Calculated properties

| Crystal | Space group | Theory | Remark | Result |
|---|---|---|---|---|
| MoCoSeO₆ | P2₁2₁2 | r²SCAN+U+rVV10 | - | largest atomic moment 2.61 μB; magnetisation 0.00 T; lead of parallel spins over the best other order -11 meV per magnetic atom |
| Nb₇RuSi₈O₃₂ | I4̄2m | r²SCAN | the magnetic order is undecided | largest atomic moment 2.96 μB; magnetisation 0.02 T; size of the spin polarisation at Fermi level 100 %; lead of parallel spins over the best other order -4 meV per magnetic atom |
| hollandite-type V₄KO₈ | - | r²SCAN | - | largest atomic moment 0.99 μB; magnetisation 0.41 T; size of the spin polarisation at Fermi level 100 %; lead of parallel spins over the best other order 16 meV per magnetic atom |
| sodium manganese telluride Na₆MnTe₄ | P6₃mc | r²SCAN+rVV10 | - | largest atomic moment 4.32 μB; magnetisation 0.00 T; lead of parallel spins over the best other order -2 meV per magnetic atom |